Simulation summary

According to harmonic transition-state theory on rev-vdW-DF2, the reaction Mo((CH3)3CN)2(C2H4)Cl* → Mo((CH3)3CN)2Cl* + C2H4* on Mo(110) (remark: this method missed its lab check on barriers) has a log10 of the forward rate constant in s⁻¹ (200 °C) of 11.1, a log10 of the forward rate constant in s⁻¹ (300 °C) of 11.5, a log10 of the forward rate constant in s⁻¹ (400 °C) of 11.8 and a log10 of the backward rate constant in s⁻¹ (300 °C, per site at unit coverages) of 8.3.
At the harmonic transition-state theory on rev-vdW-DF2 level, the elementary step CH₃NH* → CH₂NH* + H* on the Al-terminated (110) surface of γ-TiAl (remark: this method missed its lab check on barriers) shows a log10 of the forward rate constant in s⁻¹ (200 °C) of -0.4, a log10 of the forward rate constant in s⁻¹ (300 °C) of 1.9, a log10 of the forward rate constant in s⁻¹ (400 °C) of 3.5 and a log10 of the backward rate constant in s⁻¹ (300 °C, per site at unit coverages) of 3.7.
At the harmonic transition-state theory on optB88-vdW//rev-vdW-DF2 level, the reaction Ru(hfac)2(CO)* → Ru(hfac)2* + CO* on Ru(0001) (hfac: hexafluoroacetylacetonate) (remark: the same calculation in rev-vdW-DF2 missed its lab check on barriers; a much lower path may exist) shows a log10 of the forward rate constant in s⁻¹ (200 °C) of -0.7, a log10 of the forward rate constant in s⁻¹ (300 °C) of 2.1, a log10 of the forward rate constant in s⁻¹ (400 °C) of 4.0 and a log10 of the backward rate constant in s⁻¹ (300 °C, per site at unit coverages) of -0.8.
According to harmonic transition-state theory on r2SCAN+rVV10//rev-vdW-DF2, loss of one O atom from adsorbed MoOI₄ to the surface, forming MoI₄* and O*, on Si-terminated MoSi₂(112) in the tetragonal phase (remark: the same calculation in rev-vdW-DF2 missed its lab check on barriers; the surface itself rearranges; an earlier saddle may be higher) has a log10 of the forward rate constant in s⁻¹ (200 °C) of 8.7, a log10 of the forward rate constant in s⁻¹ (300 °C) of 9.3 and a log10 of the forward rate constant in s⁻¹ (400 °C) of 9.7.